AuCuPd$_4$Sn$_4$ [C2/m] by HSE06 hybrid DFT => heat of formation -0.49 eV/atom
ordered Hf$_{1.5}$Ti$_{0.5}$CSi [P3m1] by PET-OMat-S (machine-learned potential) => heat of formation -0.80 eV/atom
CdInO$_4$Sc [R3m] by MACE-MPA-0 (machine-learned potential) => heat of formation -2.21 eV/atom
AlTi$_6$Zn [Pm$\bar{3}$] by HSE06 hybrid DFT => heat of formation -0.12 eV/atom
NbRu [Pmmn] by WC (remark: doubtful: it includes the strain energy of another functional's geometry) => heat of formation 0.08 eV/atom
Br$_6$CsIn$_2$Y [R3] by DFT-LDA (remark: doubtful: it relaxed to a cell whose proportions differ from the given one's by over 8%) => heat of formation -1.74 eV/atom
B$_4$NP$_2$Sb [P3m1] by r2SCAN+SOC => heat of formation 0.14 eV/atom
AsLiMg [F$\bar{4}$3m] by PET-OMat-S (machine-learned potential) => heat of formation -0.75 eV/atom
CdScZr$_4$ [Cmmm] by AM05 (remark: doubtful: it includes the strain energy of another functional's geometry) => heat of formation -0.06 eV/atom
AuCuSc [Cmcm] by DFT (PBEsol) => heat of formation -0.54 eV/atom
AgCuSc2Se4 [I-42m] by DFT (PBEsol) => heat of formation -0.93 eV/atom
Ba$_3$NbO$_8$Ta [R3m] by r2SCAN meta-GGA => heat of formation -3.20 eV/atom
ordered Cd$_{0.125}$Zn$_{0.875}$Te [P3m1] by r2SCAN+D3(BJ) => heat of formation -0.52 eV/atom
YAgSSe [R-3m] by HSE06 hybrid DFT => heat of formation -1.46 eV/atom
CuRbS [P6$_3$/mmc] by HSE06 hybrid DFT => heat of formation -0.80 eV/atom
Pb2Ge3C [Cm] by PET-OMAD-S (machine-learned potential) => heat of formation 0.59 eV/atom
CoCu$_8$ [I4/mmm] by r2SCAN meta-GGA => heat of formation 0.05 eV/atom
ordered Ga$_{0.75}$Al$_{0.25}$N [Pmm2] by optB88-vdW (remark: doubtful: it includes the strain energy of another functional's geometry) => heat of formation -0.84 eV/atom
Cu$_3$Pt$_4$ [R3] by r2SCAN meta-GGA => heat of formation -0.13 eV/atom
C$_3$Ti$_4$ [C2/m] by PET-MAD-S 1.6 (machine-learned potential) => heat of formation -0.90 eV/atom
NaCaP [F-43m] by DFT-LDA => heat of formation -0.86 eV/atom
CuLaRhY [Amm2] by DFT (PBEsol) => heat of formation -0.46 eV/atom
Rh2ZnIn [P4/mmm] by r2SCAN+SOC => heat of formation -0.50 eV/atom
AgCuGeHgSe$_3$Te [P1] by PET-OMAD-S (machine-learned potential) => heat of formation -0.16 eV/atom